First-principles data

crystal, symmetry, experiment, theory, remark, result
GeNb₂Sn₂Zr₃, "Ima2, No. 46", -, the RPA on formation and cohesion (on r2SCAN's orbitals), from hcp Zr and white Sn, RPA-calculated E_form -0.61 eV/atom
LaNi₆Si₄, "P6̄m2, No. 187", -, the RPA on formation and cohesion (on r2SCAN's orbitals), -, RPA-calculated E_form -0.54 eV/atom
Ca₂GePd₃, "R3̄m, No. 166", -, the RPA on formation and cohesion (on r2SCAN's orbitals), -, RPA-calculated E_form -0.77 eV/atom; E_coh (RPA) 3.72 eV/atom
berlinite (AlPO4), P3121, "formation enthalpy = -1734 kJ/mol (hexagonal, 298.15 K)", the RPA on formation and cohesion (on r2SCAN's orbitals), -, RPA-calculated E_form -2.87 eV/atom; E_coh (RPA) 5.60 eV/atom
Ni₆SiTi, "Fm3̄m, No. 225", -, the RPA on formation and cohesion (on r2SCAN's orbitals), from hcp Ti, RPA-calculated E_form -0.34 eV/atom
Al₈IrRh₇, "P4/mmm, No. 123", -, the RPA on formation and cohesion (on r2SCAN's orbitals), -, RPA-calculated E_form -1.09 eV/atom; E_coh (RPA) 5.63 eV/atom
CaMgSe2, R-3m, -, the RPA on formation and cohesion (on r2SCAN's orbitals), -, RPA-calculated E_form -1.89 eV/atom; E_coh (RPA) 3.80 eV/atom